Computed values

decomposition of adsorbed Rh(acac)3 to adsorbed Rh(acac)2 and adsorbed acetylacetonate on the rhodium (111) surface precovered with 10.2 silicon atoms per square nanometer, 1.57 nm² cell, acac: acetylacetonate by rev-vdW-DF2 (remark: the saddle is mainly another motion than the bond's breaking) => Rh–O distance in the transition state, breaking bond 2.14 angstrom, ν‡ (magnitude of the imaginary frequency, fixed slab) 32 cm-1, Bader charge on the adsorbate in the transition state (net) -1.60 e, ZPE difference between transition state and initial state -0.03 eV